{"compound": "Hf2Zr2TiN5", "space_group": "I4mm, #107", "system": "(110) slab, 9.0-Å-thick slab", "method": "vdW-DF-cx", "remark": "doubtful: it includes the strain energy of another functional's geometry", "surface energy [J/m2]": 1.90}